Si(100)-(2×1):Cl with Cl–Si–Si–Cl dimers, surface Cl atom (bonded to Al of the adsorbate; 0.9 Å above the adsorbate-free surface's top heavy atom) beside reacted Al(NMe2)3 (turned into C6H18AlClN3 (with Cl from the slab, on Si)), coverage 0.85 per nm² by r2SCAN+rVV10 (remark: other products may be lower) => bond length Cl-Al (to the adsorbate) 2.16 Å